DFT results

| crystal | symmetry | theory | result |
|---|---|---|---|
| CeZnPO | R-3m, rhombohedral | r²SCAN+rVV10 | net moment 0.0 μB/atom |
| LiClO3 (lithium chlorate) | P1, triclinic | G0W0 with the Bethe-Salpeter equation (from r²SCAN) | energy of the lowest direct exciton by G0W0 and the Bethe-Salpeter equation 4.28 eV; calculated binding energy of the exciton that the optical gap counts 3.24 eV |
| CaEuTi2O6 | Cmmm, orthorhombic | DFT-r2SCAN | energy of formation -3.4 eV/atom |
| B20 PtGa | - | DFT-r2SCAN | net moment 0.0 μB/atom |
| Ra3Ho4O9 | R32, rhombohedral | DFT-r2SCAN | energy of formation -3.4 eV/atom |
| KNi4As3 | P4/mmm | DFT-PBEsol | energy of formation -0.3 eV/atom |
| Hf4CuSi2 | Cmmm, orthorhombic | DFT-r2SCAN | volume 17 Å³/atom |
| Zr5Ge3C | P6_3/mcm, hexagonal | DFT-r2SCAN | energy of formation -1.0 eV/atom |
| MgBe2BP3O12 | C2, monoclinic | DFT-HSE06 | volume 11 Å³/atom |
| Ba2NiTcO6 | P63mc | r²SCAN+U | energy of formation -2.3 eV/atom |
| K3FeO2(O2) | C2/c, monoclinic | r²SCAN+U | density 2.75 g/cm³ |
| MnF | I4/mmm | r²SCAN+U | density 3.48 g/cm³; energy above competing phases 366 meV/atom |
| Ge2SeS3 | C2 | r²SCANh | calculated band gap 3.3 eV |
| Nd3Ta2N6 | I4/mmm, tetragonal | DFT-PBE | volume 15 Å³/atom |
| U3ON2 | C2/m, monoclinic | DFT-r2SCAN | net moment 0.0 μB/atom |
| CuBr2Cl4 | C2/m, monoclinic | DFT-PBE | volume 43 Å³/atom |